compound	symmetry	case	method	remark	result
Na₂SO₄-V	-	(010) facet, terminated by 2 O over Na	r²SCAN	-	theoretical electronic band gap of the surface 5.24 eV
monoclinic Na2 O3 S2	P2₁/c	v(S), at (0.29, 0.1, 0.48), Wyckoff 4e, for the growth condition that minimizes the defect's E_f	r2SCAN with HSE06 band edges	-	energy of formation for net charge +1 with the electron chemical potential at the VBM -0.10 eV; energy of formation for net charge 0 with the electron chemical potential at the VBM 0.82 eV; energy of formation for net charge -1 with the electron chemical potential at the VBM 5.13 eV; energy of formation for net charge -2 with the electron chemical potential at the VBM 9.52 eV
orthorhombic C3 Ca3 Cl2	Cmcm	(010) facet, terminated by a half-occupied layer of Cl over Cl	r²SCAN	-	specific surface energy 0.64 J m⁻²
monoclinic Cl9 Na2 O2 Pr4	P2₁/m	(10-1) facet, terminated by 2 Cl over Cl	r²SCAN	4f levels left out	surface LUMO depth below the bulk conduction band minimum 0.20 eV; tensile surface stress τ averaged over in-plane directions 0.6 N/m